1. an As vacancy with added F near the interface of Al2O3 on As-terminated GaAs(001), 0.7 Å into the GaAs from interface 1, the upper As-terminated (001) face of GaAs against Al2O3: r²SCAN (remark: one site in one model; the defect moves or rebonds away from this site; includes a wider rearrangement of the stack; its depth differs with its charge; not checked against measurements) F binding energy at fixed charge state q = +1 (free-atom reference, positive = bound) 5.74 eV, F binding energy at fixed charge state q = 0 (free-atom reference, positive = bound) 6.68 eV, binding energy of F in the p-type limit (E_F at the GaAs VBM, free-atom reference, positive if bound) 6.68 eV
2. an O vacancy with added F near the interface of SiO2 on the polar faces of Al0.25Ga0.75N, 1.0 Å into the amorphous SiO2 from interface 1, the metal face, (0001), of Al0.25Ga0.75N against SiO2: HISS (remark: one site in one model; not checked against measurements) F binding energy at fixed charge state q = +1 (free-atom reference, positive = bound) 7.44 eV, F binding energy at fixed charge state q = 0 (free-atom reference, positive = bound) 5.55 eV, binding energy with respect to free atomic fluorine for a Fermi level at the Al₀.₂₅Ga₀.₇₅N conduction-band edge (positive means favourable) 6.15 eV